Task: estimate the HSE12s result for Ca₂RhAl₃(101̄0) [P6₃/mmc] (9.6 Å thin film) (remark: doubtful: it includes the strain energy of another functional's geometry).
Answer: surface energy σ 0.92 J m-2

Q: What does HSE give for CoCu₃(010) [C2/m] (4.9 Å thin film)?
A: The electron work function is 4.24 eV.

Task: estimate the r²SCAN result for FeCoPtNi(100) [I4̄m2] (3.7 Å thin film).
Answer: surface energy σ 2.36 J m-2

Q: What does BLYP give for Pd₂Au₅Ag [Pbam]?
A: The electronic DOS in a window of about ±0.4 eV centered on the Fermi energy is 0.320 states/eV per atom.